Compound & Symmetry & System & Functional & Remark & Result \\
\hline
MgZrSb(001) surface & No. 129 & 14.7 Å film & r²SCAN & - & workfunction 3.80 eV \\
Ag4SiGeS6 & Cm & - & r²SCAN & - & E$_{f}$ -0.39 eV atom⁻¹ \\
Pd8Au & I4/mmm & - & HSEsol & - & calculated E$_{gap}$ 0.00 eV \\
La3Pd4Ge4 & C2/m & Ga substituting for Ge (5-fold site), 1 in 12 & HSE & - & density of states within about 0.4 eV of the Fermi energy 0.484 states/eV per atom \\
Ba$_{2}$ZnBi$_{2}$ & No. 36 & Sn on the Bi site (8-fold site), 1 in 12 & GGA-PBEsol & - & ΔE$_{sub}$ 0.84 eV \\
Pb4Si4Ge3C5 & Imm2 & - & r²SCAN & doubtful: the cell and its end members may not have kept one structure & E$_{mix}$ (ref. PbSiGe$_{2}$ and PbSiC$_{2}$, both Amm2) 58.84 meV per atom \\
CaAuAs & No. 187 & - & HSE12s & - & calculated E$_{gap}$ 0.00 eV \\
V$_{3}$Ga$_{2}$N & No. 213 & - & r²SCAN+SOC & - & E$_{f}$ -0.69 eV atom⁻¹ \\
epsilon-Au$_{3}$In & - & - & HSE & doubtful: it includes the strain energy of another functional's geometry & E$_{f}$ -0.15 eV atom⁻¹ \\
AlSiO$_{3}$(10$\bar{1}$0) surface & No. 162 & 16.4 Å film & GGA-PBEsol & - & electron affinity 2.17 eV \\
Sc2InAl2N5 & Imm2 & (010) surface, 4.4 Å film & r²SCAN+D3(BJ)-ATM & doubtful: it includes the strain energy of another functional's geometry & surface energy γ 1.26 J m⁻² \\
SrAgCu & No. 119 & Pt on the Cu site, 1 in 10 & r²SCAN & - & density of states within about 0.4 eV of the Fermi energy 0.376 states/eV per atom \\
Mn2SCl2 & C2/m & neutral Cl vacancy, 30-atom cell, from the pure elements & r²SCAN+rVV10 & - & formation energy E$_{f}$ 4.54 eV \\
Sr16Cu15Pd & P-6m2 & - & rev-vdW-DF2 & - & density of states within about 0.4 eV of the Fermi energy 0.581 states/eV per atom \\
Sc$_{6}$As$_{2}$PSb$_{2}$Bi & No. 12 & - & SCAN & - & density of states within about 0.4 eV of the Fermi energy 0.210 states/eV per atom \\
Mn$_{6}$Ge$_{2}$P(10$\bar{1}$0) surface & No. 189 & 16.4 Å film & GGA-PBEsol & - & density of states within about 0.2 eV of the Fermi energy 0.911 states/eV per atom; spin polarisation in the vicinity of the Fermi level 28.24 %; largest on-site spin moment 2.838 μ_B \\
SrCo2Ga3 & Cmcm & neutral Sr vacancy, 24-atom cell & optB88-vdW & - & density of states within about 0.4 eV of the Fermi energy 0.707 states/eV per atom \\
Mg$_{3}$Al$_{13}$ & No. 38 & neutral Al vacancy (site 7 of 7), 32-atom cell & HSE & doubtful: the k-mesh, or the interpolation on it, may be too coarse & density of states within about 0.4 eV of the Fermi energy 0.320 states/eV per atom \\
Ti$_{2}$GeO$_{6}$ & No. 136 & Bi on the Ti site, 1 in 8 & rev-vdW-DF2 & doubtful & total spin moment per cell 0.327 μ_B; largest on-site spin moment 0.058 μ_B \\
ordered In$_{0.25}$Ga$_{0.5}$Al$_{0.25}$As & No. 82 & neutral Al-on-In antisite, 32-atom cell & GGA-PBEsol & - & calculated largest spacing between adjacent energy levels near the Fermi level 0.606 eV; calculated energy separation between the highest filled and lowest empty states 0.606 eV \\
Cd2HgS3 & Cmc21 & - & HSE & - & atomic volume 25.7 Å3/atom \\
NiNbO$_{4}$ & No. 109 & - & r²SCAN & - & length of lattice vector a 6.595 Å; lattice constant c 5.848 Å \\
ordered Mg$_{0.5}$Cd$_{0.25}$Hg$_{0.25}$Se & No. 8 & - & GLLB-SC & - & average electron effective mass 0.17 m_e \\
BaZnSe$_{2}$ & No. 62 & - & PET-MAD-S 1.6 (machine-learned potential) & - & E$_{f}$ -1.59 eV atom⁻¹ \\
beta-molybdenum digermanide & No. 139 & Au on the Ge site, 1 in 18 & r²SCAN & - & density of states within about 0.4 eV of the Fermi energy 0.359 states/eV per atom \\
V$_{2}$Pt$_{3}$ & No. 139 & neutral C interstitial, 25-atom cell & HSE12s & - & density of states within about 0.4 eV of the Fermi energy 0.520 states/eV per atom \\
InGa3Sb4 & Pmm2 & - & PBEsol+D3 & doubtful: the k-points may have missed a band edge, or a crossing of bands & calculated energy separation between the highest filled and lowest empty states 0.039 eV \\
Zn2MnNbO6 & P1 & - & TM & - & largest on-site spin moment 3.589 μ_B \\
PtZn$_{3}$ & No. 221 & neutral Zn-on-Pt antisite, 32-atom cell & GGA-PBEsol & - & density of states within about 0.4 eV of the Fermi energy 0.291 states/eV per atom \\
Mg2Rh3In & P4/mmm & (110) surface, 6.6 Å film & HSE & doubtful & workfunction 4.31 eV \\
beta-MoB2 & R-3m & In substituting for Mo, 25% In & GGA-PBEsol & - & density of states within about 0.4 eV of the Fermi energy 0.277 states/eV per atom \\
AgIn3 & P-6m2 & (11-20) surface, 8.1 Å film & r²SCAN+D3(BJ) & - & density of states within about 0.2 eV of the Fermi energy 0.417 states/eV per atom \\